Calculated properties

r²SCAN predicts that Al3CuSr (I4mm) has a worst-axis resistivity scaling figure of merit ρ0 × λ of 14.5 ×10⁻¹⁶ Ω m². r²SCAN gives Co2Sc3Ge3 (Cmcm) an average atomic basin volume of scandium from Bader analysis of 11.5 Å^3, an average atomic basin volume of cobalt from Bader analysis of 16.0 Å^3 and an average atomic basin volume of germanium from Bader analysis of 21.8 Å^3. r²SCAN+rVV10 gives ordered Ba0.5Ca0.5RhGe (P4mm) a ħω_p (intraband, unscreened) of 2.93 eV, a minimum unscreened plasma energy over polarizations of 2.77 eV, a lowest plasmon energy of 10.43 eV, a solar absorptance αs (opaque) of 52 %, a luminous transmittance of a 10 nm thick film of 33 % and a width of the energy range where the principal components of Re ε differ in sign of 0.00 eV. r²SCAN predicts that VInO4-V has an electron effective mass for density of states calculations of 3.9 m₀, an effective density of states in the conduction band at 300 K of 1.9e+20 cm^-3, a gap to the next-higher conduction band of 0.51 eV, a hole effective mass of 1.7 m₀, a hole density-of-states effective mass of 2.1 m₀ and a valence band effective density of states Nv at 300 K of 7.8e+19 cm^-3.